According to LAK on r2SCAN geometries, an In atom (bonded to 5 O at 2.06 to 2.47 Å) in amorphous indium gallium oxide with an atomic In:Ga ratio of 2:1 (quenched sample no. 3, free of defects) (remark: such values missed their lab check, which had only other elements; a learned potential made the glass) has a ¹¹⁵In C_Q of 336 MHz.
According to DD-PBE0 on HSE06 geometries, the Si_Ga–N_P complex in zinc blende gallium phosphide (charge 0, spin 1/2, about Cs symmetry, nucleus: Ga with 4 P at 2.36 to 2.38 Å, 7.37 Å from the atom with the most spin, mean of 2 alike) (remark: probably depends on the cell's size; the isotropic part lacks core polarization) has an isotropic hf interaction constant a of ⁶⁹Ga of 118 MHz and a ⁶⁹Ga anisotropic hyperfine parameter b (A∥ = a + 2b) of 2.63 MHz.
At the r2SCAN+rVV10 level, the reaction O-H* + O-Y(OH)2* → (O)2Y(OH)* + H2O (condensation; following O-H* + YCp3 → O-Y(C5H5)2* + CpH and then O-Y(C5H5)2* + H2O → O-Y(C5H5)(OH)* + CpH and then O-Y(C5H5)(OH)* + H2O → O-Y(OH)2* + CpH; the grafted Y is bonded to one O and two OH of the surface) on hydroxylated α-Al2O3(0001) with 15.3 bridging OH per nm² (lateral cell size 1.37 nm²) (remark: not checked against measurements) shows a reaction energy to the separated products of 1.63 eV, an energy of reaction to the separated products at the best site found of 1.19 eV, a surface reaction energy before desorption of the gaseous product of 0.61 eV and a desorption energy of the gaseous byproduct of 1.02 eV.
At the DFT-HSE06 level, near-interfacial V_Al defect with one H atom added, a-Al2O3 on a-InGaZnO4 (1.8 Å deep in a-Al2O3, measured from interface 1) (remark: one site in one model; this method missed its lab check) shows an isotropic hyperfine coupling constant A_iso of the 17O nucleus with the most spin density, charge state -1 of -41.3 MHz.